Calculations on Lu2Sc2CS3 (space group Cmmm, No. 65) with DFT (PBEsol) yield a density of states within about 0.4 eV of the Fermi level of 0.293 states/eV per atom and an energy of mixing from Sc4CS3 and Lu4CS3 in the Cmmm structure of 25.25 meV/atom. Calculations on a neutral Ta vacancy (next to 6 Se) in TaWSe2Te2 (space group P3m1) (36-atom cell) with MN12-SX (remark: doubtful: the cells may differ in a second way, such as a distortion that only some of them made, so their differences needn't come from the stated change) yield a density of states within about 0.4 eV of the Fermi level of 0.302 states/eV per atom.